Computed values

[r²SCAN] amorphous In-Zn-O with In:Zn = 2:1, O atom (bonded to 1 In and 3 Zn; 3.58 Å from the defect) at an O vacancy holding one H (charge +1; as H on metal; the missing O was bonded to 4 In and 1 Zn; nearest metals Zn at 2.1 Å, In at 2.3 Å, In at 2.3 Å, In at 2.5 Å and In at 2.7 Å) (remark: such values missed their lab check; a learned potential made the glass; the sign means little, as η is near 1): nuclear quadrupole coupling constant C_Q of ¹⁷O = 2.47 MHz, η (EFG) = 0.92
[HSE] luzonite Ga0.75Al0.25As (space group P-43m), Pt atom occupying an Al lattice site, ordered alloy (remark: a lower state may be missing): zero-phonon energy for electron capture at a centre of charge 0 = 0.88 eV, E_rel (e⁻ capture at q = 0) = 0.17 eV, average phonon energy ⟨ħω⟩ for electron trapping at a defect of charge 0 = 20 meV, lower bound on the Huang–Rhys factor S for electron capture in charge state 0 = 8.4, classical energy barrier to non-radiative electron capture by the defect in charge state 0 = 0.74 eV, luminescence peak if a centre of charge 0 captures an electron radiatively = 0.71 eV
[DD-r2SCAN] HfSiO4 (space group I41/amd), Ni on Hf's site, net spin 3 μB at charge +1 and 2 μB at charge 0 (remark: such values missed their lab check): energy released on relaxing charge state +1 from the equilibrium geometry of charge state 0 to its own = 0.98 eV, electron–phonon coupling strength (Huang–Rhys factor) in charge state +1, from the geometry of charge state 0 = 20, effective vibrational energy ħΩ of the charge +1 state along the +1/0 configuration coordinate = 41 meV, energy released on relaxing charge state 0 from the equilibrium geometry of charge state +1 to its own = 1.03 eV, electron–phonon coupling strength (Huang–Rhys factor) in charge state 0, from the geometry of charge state +1 = 21, effective vibrational energy ħΩ of the charge 0 state along the +1/0 configuration coordinate = 41 meV
[HSE06 on r2SCAN geometries] amorphous In-Ga-Zn oxide (In:Ga:Zn = 1:3:6), Ga atom (bonded to 4 O; 3.25 Å from the defect) at an O vacancy holding one H (charge +1; as H on metal; the missing O was bonded to 1 Ga and 3 Zn; nearest metals Ga at 1.8 Å, Zn at 2.0 Å, Zn at 2.3 Å, Zn at 2.8 Å and Ga at 3.4 Å) (remark: such values missed their lab check; a learned potential made the glass): ⁷¹Ga quadrupole coupling constant (C_Q) = 18.8 MHz
[GGA-PBEsol] α-cristobalite SiO2(101) with 4.9 single silanols per nm², band of the antisymmetric C-H stretch of CH3 bonded to N (the higher in wavenumber of 2 such; 5 modes per cell) at the reacting site after the step O-H* + HfCp(NMe2)3 → O-Hf(NMe2)3* + CpH, 1.6 nm² cell (remark: the product may have lower forms): mean length of the bonds involved in the stretch = 1.105 Å
[harmonic transition-state theory on r2SCAN+rVV10//rev-vdW-DF2] the reaction SiH3Cl* → SiH3* + Cl* on Co/Si-terminated CoSi(100) precovered with 1.9 (EtCp) per nm², 1.56 nm² cell (remark: the same calculation in rev-vdW-DF2 missed its lab check on clean surfaces' barriers; the slab's lower magnetic state isn't used): log10 kb (s⁻¹ per site, unit coverages) at 300 °C = 6.8, log10 of the unblocked reaction probability per gas-surface encounter at 300 °C (no blocking by the layer) = 0.0
[r2SCAN+rVV10] unsupported (111) nanosheet comprising 10 cationic layers of orthorhombic Pca21-HfO2, polar c axis, bare surfaces (remark: not checked against measurements): polar displacement at the film center normalized to the bulk value (along the bulk polar direction) = 75 %, in-plane polar displacement of cations relative to anions at the film centre (magnitude) = 0.219 Å, out-of-plane cation displacement relative to the anions at the slab centre (towards the positive face) = 0.063 Å
[r2SCAN+rVV10 with HSE06 band edges + a polaron self-interaction correction] ordered Mg0.5Zn0.5Se (space group P-4m2), N atom occupying a Se lattice site, atomically ordered alloy, growth limit most favourable to defect formation, nitrogen and selenium chemical potentials of -1.03 and -1.66 eV, respectively, measured from the elements (remark: not checked against measurements): energy of formation for net charge 0 with the electron chemical potential at the VBM = 2.71 eV
[DFT-LDA] HfO2:(Ba,Nb) in the polar Pca2₁ phase, on 3.12% and 6.25% of cation sites respectively, stress-free, one Hf29Nb2BaO64 SQS, homogeneous ferroelectric reversal along the tetragonal-mediated path (remark: the same calculation in r2SCAN+rVV10 missed its lab check; real films switch at far lower fields): intrinsic coercive field from the maximum slope of the switching path, forward = 15.1 MV/cm, homogeneous-switching coercive field from the path's steepest slope, backward = 15.0 MV/cm
[transition-state theory with Eckart tunneling on ωB97M-V//ωB97X-D3(BJ)] exchange reaction Ta(CH3)3Cl2(g) + SiCl(CH3)3(g) → Ta(CH3)2Cl3(g) + Si(CH3)4(g) (remark: not checked against measurements): log10 of the ratio of reaction rate to collision rate at 100 °C in the high-pressure limit = -29.6, log10 of the ratio of reaction rate to collision rate at 200 °C in the high-pressure limit = -24.7, log10 of the ratio of reaction rate to collision rate at 300 °C in the high-pressure limit = -21.5, log10 of the ratio of reaction rate to collision rate at 400 °C in the high-pressure limit = -19.3
[ωB97M-V/C-PCM//B3LYP-D4] cleavage of the Si–Ge bond by aqueous NH2O⁻ in the Si(GeH3)3-GeH3 cluster model of SiGe, 3 additional explicit water molecules, 1 M etchant, associative mechanism (remark: this method missed its lab check; the change with temperature is unreliable; ωB97M-V's barriers for Ge and SiGe are far above those from measured etch rates): log₁₀(k_TST/s⁻¹) per bond (80 °C, [etchant] = 1 M) = 2.5
[r²SCAN] H_i in the interface region of Al2O3 on As-terminated GaAs(001), 8.8 Å into the GaAs from interface 1, the upper As-terminated (001) face of GaAs against Al2O3, bonded to 1 As + 1 Ga at charge +1, bonded to 1 Ga at charge -1 (remark: one site in one model; the same calculation in HSE06 missed its lab check): defect transition level (+1/-1) above EV of GaAs = 0.57 eV
[optB88-vdW on rev-vdW-DF2 geometries] pristine (111) facet of Pd, ordered monolayer of the amine C4H11N (R-NH2 → RNH2*, R = butyl), 1-molecule cell, 3.81 molecules/nm² (remark: not checked against measurements; r2SCAN+rVV10's magnetism here may be an artefact; noisy by about 0.05 eV): work function of the bare surface = 5.59 eV
[PW6B95-D3(BJ)//ωB97X-D3(BJ)] gas-phase reaction HfCp2Cl2 + Si(OSiH3)3 → HfCp2Cl + SiCl(OSiH3)3, second reactant: a molecular model of an E′ centre, which is a threefold Si with an unpaired electron; surface modeled: silica (remark: not checked against measurements; strong spin-orbit coupling is left out): doublet TS enthalpy relative to isolated reactants (T = 298 K) = -3.1 kJ mol⁻¹
[r²SCAN] alpha-Al2O3 (space group R-3c), C on Al's site next to Y on Al's site, charge +2, C1 symmetry, local vibrational mode: the 3rd highest of 3, mostly of atoms other than the defect's C: fractional contribution to the mode's kinetic energy from the larger contributor of 2 oxygen atoms 1.29 Å from the defect's carbon = 0.33, fractional contribution to the kinetic energy of the mode from one oxygen atom located 1.30 Å from the defect carbon = 0.33, fraction of the mode's kinetic energy on an O atom 1.29 Å from the defect's C (smaller fraction of 2 such atoms) = 0.33
[r²SCAN] amorphous Ga-Zn-O with Ga:Zn = 5:1, O atom (bonded to 2 Ga and 1 Zn at 1.83 to 2.07 Å), non-defective cell, melt-quench realization 3 (remark: such values missed their lab check; a learned potential made the glass): nuclear quadrupole coupling constant C_Q of ¹⁷O = 4.74 MHz, η (EFG) = 0.65
[TASK on r2SCAN geometries] InSb (F-43m) with Hg on 3.12% of the In sites (4.5×10²⁰ cm⁻³), periodic array of neutral dopants, at the undoped r2SCAN+rVV10 lattice, no spin-orbit coupling (remark: not checked against measurements): valence band maximum relative to the Fermi level in the undoped crystal with the same hole density and a uniform neutralising background = 0.210 eV
[RPBE//rev-vdW-DF2] CH3CH(CH3)OH* → CH3CH(CH2)OH* + H* on Ir(111) at a MeCp precoverage of 1.9 nm⁻², surface cell area 1.61 nm² (remark: it binds differently on the clean surface; the clean surface's cell may differ in width): transition-state destabilization relative to the clean surface, both energies referenced to the gas (positive = less stable) = 0.69 eV
[rev-vdW-DF2] Co at the coincidence interface of Mo(110) with two sheets of graphene, one solute atom per 1.12 nm², matched at 16:22 surface cells, rotated by 6.2°, graphene strained by -0.1% and -2.6% (remark: the same calculation in r2SCAN missed its lab check; an idealized interface, with no sites tried inside the graphene): Rice-Wang strengthening potency per solute atom for solute remaining on graphene after fracture (negative for an embrittler) = 4.16 eV
[r²SCAN] Ni2Si (space group Pnma), vanadium diffusion by exchange with a vacancy, Ni-substitutional, in a pair with V_Ni, axes chosen so that c > a > b (remark: this method missed its lab check): diffusion activation energy at constant vacancy concentration = 1.59 eV
[r2SCAN+rVV10] initially bare Rh(100), after adsorbing 10.5 Cl per nm², reaction Cl(g) → Cl(surface), 1.15 nm² cell (remark: this method missed its lab check; its electronic state is in doubt; r2SCAN+rVV10's magnetism here may be an artefact): cumulative average reaction energy up to this coverage, starting from zero = -3.35 eV
[HSE06//r2SCAN+rVV10] clean GaAs(110) surface after uptake of 4.4 Br atoms/nm², reaction HBr(g) → Br(surface) + 1/2 H2(g), 1.35 nm² surface cell (remark: r2SCAN+rVV10 missed its lab check on metals; a rebuilt layer, which a real surface needn't reach): cumulative average reaction energy up to this coverage, starting from zero = -0.88 eV
[r2SCAN with HSE06 band edges] HfZrO4 (space group Cmmm), Rh on Hf's site (remark: a further charge may be stable): lower end of the stable charge-state range = -5 e
[RPBE] individual Ru adatom at the Hf(0001) B-step with triangular microfacets (remark: the same calculation in r2SCAN+rVV10 missed its lab check on barriers; the adatom is metastable, as it's lower once it enters or rearranges the surface): terrace hopping barrier, upper terrace = 0.224 eV, diffusion barrier for hopping along the lower step edge = 0.119 eV, EES (hopping), descent saddle relative to terrace saddle = 1.361 eV, step-edge (Ehrlich–Schwoebel) barrier for interlayer exchange, descent saddle minus terrace saddle = -0.016 eV